DFT results

Within r2SCAN meta-GGA, the MoCo₂(101̄0) surface (P6₃/mmc) (8.0 Å slab) (remark: doubtful) is found to have a surface energy of 2.12 J/m2.
Within DFT (PBEsol), the ZrAuGe₂(101) surface (P4/nmm) (14.4 Å slab) is found to have a surface energy of 1.45 J/m2.
Within r2SCAN meta-GGA, the Sc₂Cr₂CSi₂(100) surface (C2/m) (8.5 Å slab) (remark: doubtful) is found to have a surface energy of 2.23 J/m2.
the Pt₂CuZn(112̄0) surface (R3̄m) (5.5 Å slab) was studied in MACE-MPA-0 (machine-learned potential), where its surface energy equals 1.51 J/m2.
The (10-10) surface of Y3PdZn3Si2 (P-62m) (17.6 Å film) was studied in PET-OMat-S (machine-learned potential), where its surface energy equals 1.27 J/m2.
the CoAl₆Ge₂(101̄0) surface (P6̄2m) (23.0 Å slab) was studied in PET-OMat-S (machine-learned potential), where its surface energy equals 0.67 J/m2.
the Sc₃CuO(110) surface (Cmcm) (6.3 Å slab) was studied in r2SCAN meta-GGA, where its surface energy equals 1.49 J/m2.
Within PET-OMat-S (machine-learned potential), the Ca₂N₂I(010) surface (C2/c) (4.1 Å slab) is found to have a surface energy of 0.50 J/m2.
A (001)-oriented surface of protactinium tetrachloride (PaCl₄) (I4₁/amd) (13.1 Å slab) was studied in DFT (PBEsol), where its surface energy equals 0.14 J/m2.
The (110) surface of NaBi3O4Br2 (Amm2) (7.8 Å film) was studied in HSE06 hybrid DFT, where its surface energy equals 0.51 J/m2.
Within MACE-MPA-0 (machine-learned potential), the (100) surface of Pd6SnTe2 (I4mm) (8.0 Å film) is found to have a surface energy of 0.81 J/m2.
the Sc₅PtAu₄(110) surface (P4/mmm) (9.4 Å slab) was studied in vdW-DF-cx (remark: doubtful: it includes the strain energy of another functional's geometry), where its surface energy equals 1.62 J/m2.
Within DFT (PBEsol), the VIr₂(101) surface (I4₁/amd) (3.7 Å slab) is found to have a surface energy of 3.25 J/m2.
the Sc₂ZnAl₂(100) surface (P4/mbm) (9.8 Å slab) was studied in SG4 (remark: doubtful: it includes the strain energy of another functional's geometry), where its surface energy equals 1.67 J/m2.
the Ca₂ZrO₄(100) surface (Pbam) (5.7 Å slab) was studied in HISS (remark: doubtful: it includes the strain energy of another functional's geometry), where its surface energy equals 1.58 J/m2.
the BaGaAl(112̄0) surface (P6̄m2) (17.7 Å slab) was studied in MACE-MPA-0 (machine-learned potential), where its surface energy equals 0.70 J/m2.
Within r2SCAN meta-GGA, the (100) surface of PtPb2 (I4/mcm) (13.9 Å film) is found to have a surface energy of 0.36 J/m2.
Within BLYP, a (101̄0)-oriented surface of indium (In) (P6₃/m) (10.1 Å slab) (remark: doubtful: it includes the strain energy of another functional's geometry) is found to have a surface energy of 0.10 J/m2. Experimentally, In (phase not stated) has a mean surface energy of 0.674 J/m² (high temperature, printed temperature unit doubtful).
Within DFT (PBEsol), the BaCdOPo(112̄0) surface (P6₃mc) (6.7 Å slab) is found to have a surface energy of 0.37 J/m2.
A (100)-oriented surface of silver zinc phosphate (AgZnPO₄) (I4̄) (10.2 Å slab) was studied in SevenNet-0 (machine-learned potential), where its surface energy equals 0.48 J/m2.
Within HSE12, the (110) surface of MnNi2Al3 (P4/mmm) (5.9 Å film) (remark: doubtful: it includes the strain energy of another functional's geometry) is found to have a surface energy of 1.54 J/m2.
the RbAu₂AsS₄(001) surface (I222) (8.6 Å slab) was studied in DFT (PBEsol), where its surface energy equals 0.12 J/m2.
the Pd₂Bi(101̄0) surface (P6̄2m) (13.3 Å slab) was studied in DFT (PBEsol), where its surface energy equals 0.97 J/m2.
The (001) surface of TiNiAl2 (Cmcm) (15.6 Å film) was studied in mBEEF (remark: doubtful: it includes the strain energy of another functional's geometry), where its surface energy equals 2.36 J/m2.